DFT results

SnGe5 [P63mc, hexagonal], phosphorus-for-germanium substitution (P(Ge)) (site 4 of 5), 1 in 40
functional: hybrid DFT (HSE06)
theoretical gap between filled and empty levels: 0.000 eV

Zr2Sn3S5Se5 [P3m1, trigonal], arsenic-for-selenium substitution (As(Se)) (site 5 of 5), 1 in 15
functional: HSE06+D3(BJ)
theoretical gap between filled and empty levels: 0.000 eV

Ga4Al2N5P [R3, rhombohedral], carbon-for-nitrogen substitution (C(N)) (site 3 of 3), 1 in 10
functional: N12-SX
theoretical gap between filled and empty levels: 0.000 eV

NaCoNi2O6 [C2/m, monoclinic], fluorine-for-oxygen substitution (F(O)) (site 1 of 2), 1 in 30
functional: hybrid DFT (HSE06)
remark: doubtful
theoretical gap between filled and empty levels: 0.339 eV

Fr2KNiF6 [I4/mmm, tetragonal]
functional: hybrid DFT (HSE06)
theoretical gap between filled and empty levels: 2.934 eV
largest spin moment on one atom: 0.868 μB

SrAl2As2 [P63/mmc, hexagonal]
functional: DFT (PBEsol)
theoretical gap between filled and empty levels: 0.085 eV

In2Al4PSb5 [P1, triclinic], neutral antimony vacancy (V(Sb)) (site 1 of 5), 24-atom cell
functional: vdW-DF-cx
theoretical gap between filled and empty levels: 0.000 eV

In5Al2As7 [P1], neutral In-on-As antisite (site 6 of 7), 28-atom cell
functional: hybrid DFT (HSE06)
theoretical gap between filled and empty levels: 0.000 eV
largest spin moment on one atom: 0.000 μB

lonsdaleite Si, lithium at a substitutional site (Li(Si)), 1 in 48
functional: DFT (PBEsol)
remark: doubtful: the moment doesn't fit the electron count, so bands are partly filled on this k-mesh
theoretical gap between filled and empty levels: 0.000 eV

ordered Ta0.5Nb0.5P [Pc, monoclinic], oxygen-for-phosphorus substitution (O(P)) (next to 1 Nb and 5 Ta), 1 in 16
functional: r2SCAN+D3(BJ)-ATM
theoretical gap between filled and empty levels: 0.000 eV

AgIn3As2S2 [P-4m2, tetragonal]
functional: DFT (r2SCAN)
theoretical gap between filled and empty levels: 0.184 eV

ordered Cd0.5Hg0.5Se [P3m1, trigonal]
functional: r2SCAN+D4
theoretical gap between filled and empty levels: 0.085 eV

Sc5Ir4Ga [P4/mmm], neutral Sc-on-Ir antisite (site 1 of 2), 40-atom cell
functional: DFT (PBEsol)
theoretical gap between filled and empty levels: 0.000 eV

InAl3B2P6 [P3m1, trigonal], silicon-for-aluminum substitution (Si(Al)) (site 1 of 3), 1 in 9
functional: WC
theoretical gap between filled and empty levels: 0.000 eV

Ba4OBr6 [P63mc, hexagonal], cesium-for-barium substitution (Cs(Ba)) (10-fold site), 1 in 16
functional: DD-r2SCANH
theoretical gap between filled and empty levels: 3.940 eV
net spin moment of the cell: 1 μB
largest spin moment on one atom: 0.940 μB

Ga2AlAsSb2 [Pm, monoclinic], zinc-for-gallium substitution (Zn(Ga)) (site 1 of 4), 1 in 8
functional: DFT (r2SCAN)
theoretical gap between filled and empty levels: 0.000 eV

HfPtGe [Pnma, orthorhombic], neutral germanium-on-platinum antisite defect (Ge(Pt)), 24-atom cell
functional: hybrid DFT (HSE06)
theoretical gap between filled and empty levels: 0.000 eV

Ca2AlBiO6 [P21/c, monoclinic], tin-for-bismuth substitution (Sn(Bi)), 1 in 4
functional: r2SCAN0
theoretical gap between filled and empty levels: 1.012 eV
net spin moment of the cell: 1 μB
largest spin moment on one atom: 0.251 μB

HfCl2Br2 [P2/c, monoclinic], vanadium-for-hafnium substitution, 1 in 6
functional: optB88-vdW
theoretical gap between filled and empty levels: 0.218 eV

Sr3SiO [Pnma, orthorhombic], phosphorus-for-oxygen substitution (P(O)), 25% P
functional: r2SCAN0
theoretical gap between filled and empty levels: 0.000 eV

Ca3V2O8 [C2/m, monoclinic], tellurium-for-calcium substitution (Te(Ca)) (site 2 of 2), 1 in 12
functional: r2SCAN+rVV10
theoretical gap between filled and empty levels: 1.101 eV

ordered ZnS0.6Se0.4 [R3m, rhombohedral], phosphorus-for-sulfur substitution (P(S)) (site 2 of 3), 16.7% P
functional: DFT (PBEsol)
theoretical gap between filled and empty levels: 0.000 eV

1T-PtS2 [P-3m1], Sb substituting for S, 8.33% Sb
functional: optB88-vdW
theoretical gap between filled and empty levels: 0.000 eV

ScIn2AlN4 [P3m1, trigonal], zinc-for-aluminum substitution (Zn(Al)), 1 in 4
functional: revPBE0
theoretical gap between filled and empty levels: 0.000 eV
net spin moment of the cell: 1 μB
largest spin moment on one atom: 0.140 μB